DFT results

CoFeSi (P-62m) by DFT (r2SCAN) → absorption of a small sphere in water (400 to 700 nm) 15 μm²/μm³, absorption of a small sphere in water (700 to 1350 nm) 3.8 μm²/μm³
Y6As5Te (C2/m) by r²SCAN+rVV10 → absorption of a small sphere in water (400 to 700 nm) 10 μm²/μm³, absorption of a small sphere in water (700 to 1350 nm) 3.1 μm²/μm³
Ga9TiSc2 (P4/mmm) by DFT (r2SCAN) → absorption of a small sphere in water (400 to 700 nm) 10 μm²/μm³, absorption of a small sphere in water (700 to 1350 nm) 4.6 μm²/μm³
AlPd2Y2 (Immm) by DFT (r2SCAN) → absorption of a small sphere in water (400 to 700 nm) 28 μm²/μm³, absorption of a small sphere in water (700 to 1350 nm) 5.0 μm²/μm³
Sn2GaMg (Cmmm) by DFT (r2SCAN) → absorption of a small sphere in water (400 to 700 nm) 5.9 μm²/μm³, absorption of a small sphere in water (700 to 1350 nm) 1.4 μm²/μm³
Sc5CCl8 (C2/m) by DFT (r2SCAN) → absorption of a small sphere in water (400 to 700 nm) 14 μm²/μm³, absorption of a small sphere in water (700 to 1350 nm) 13 μm²/μm³
L12 SnPd3 by DFT (r2SCAN) → absorption of a small sphere in water (400 to 700 nm) 13 μm²/μm³, absorption of a small sphere in water (700 to 1350 nm) 2.4 μm²/μm³
Hf2CS MAX phase (P6_3/mmc) by DFT (r2SCAN) → absorption of a small sphere in water (400 to 700 nm) 22 μm²/μm³, absorption of a small sphere in water (700 to 1350 nm) 5.3 μm²/μm³
In2CuPd5 (Pbam) by DFT (r2SCAN) → absorption of a small sphere in water (400 to 700 nm) 19 μm²/μm³, absorption of a small sphere in water (700 to 1350 nm) 3.7 μm²/μm³
Sn4Cu2La3 (C2/m) by DFT (r2SCAN) → absorption of a small sphere in water (400 to 700 nm) 14 μm²/μm³, absorption of a small sphere in water (700 to 1350 nm) 4.9 μm²/μm³
Pd2CuTe2 (Ibam) by DFT (r2SCAN) → absorption of a small sphere in water (400 to 700 nm) 23 μm²/μm³, absorption of a small sphere in water (700 to 1350 nm) 5.4 μm²/μm³
CaAu9Al2 (I41/amd) by DFT (r2SCAN) → absorption of a small sphere in water (400 to 700 nm) 31 μm²/μm³, absorption of a small sphere in water (700 to 1350 nm) 2.1 μm²/μm³
CaLa3Pd8 (R3m) by DFT (r2SCAN) → absorption of a small sphere in water (400 to 700 nm) 14 μm²/μm³, absorption of a small sphere in water (700 to 1350 nm) 5.2 μm²/μm³
Ag4MgBa5 (P4/mmm) by DFT (r2SCAN) → absorption of a small sphere in water (400 to 700 nm) 21 μm²/μm³, absorption of a small sphere in water (700 to 1350 nm) 17 μm²/μm³
Zn2MgSr3 (P4/mmm) by DFT (r2SCAN) → absorption of a small sphere in water (400 to 700 nm) 37 μm²/μm³, absorption of a small sphere in water (700 to 1350 nm) 7.5 μm²/μm³
PdHf (Pm-3m) by DFT (r2SCAN) → absorption of a small sphere in water (400 to 700 nm) 35 μm²/μm³, absorption of a small sphere in water (700 to 1350 nm) 4.6 μm²/μm³
Heusler GaTaCo2 by DFT (r2SCAN) → absorption of a small sphere in water (400 to 700 nm) 5.2 μm²/μm³, absorption of a small sphere in water (700 to 1350 nm) 3.0 μm²/μm³
ScYP2 (P4/mmm) by DFT (r2SCAN) → absorption of a small sphere in water (400 to 700 nm) 13 μm²/μm³, absorption of a small sphere in water (700 to 1350 nm) 4.1 μm²/μm³
RhMnO4 (Cmmm) by r²SCAN+U → absorption of a small sphere in water (400 to 700 nm) 11 μm²/μm³, absorption of a small sphere in water (700 to 1350 nm) 3.2 μm²/μm³
Ni2CoS4 (Imma) by DFT (r2SCAN) → absorption of a small sphere in water (400 to 700 nm) 17 μm²/μm³, absorption of a small sphere in water (700 to 1350 nm) 5.3 μm²/μm³
AgIrCa4 (C2/c) by DFT (r2SCAN) → absorption of a small sphere in water (400 to 700 nm) 37 μm²/μm³, absorption of a small sphere in water (700 to 1350 nm) 6.7 μm²/μm³
Al3Au4MgCa2 (P-4m2) by DFT (r2SCAN) → absorption of a small sphere in water (400 to 700 nm) 26 μm²/μm³, absorption of a small sphere in water (700 to 1350 nm) 3.5 μm²/μm³
GaZnRu2Sc4 (R-3m) by DFT (r2SCAN) → absorption of a small sphere in water (400 to 700 nm) 14 μm²/μm³, absorption of a small sphere in water (700 to 1350 nm) 8.7 μm²/μm³
PdMg11Ca (C2/m) by DFT (r2SCAN) → absorption of a small sphere in water (400 to 700 nm) 13 μm²/μm³, absorption of a small sphere in water (700 to 1350 nm) 2.6 μm²/μm³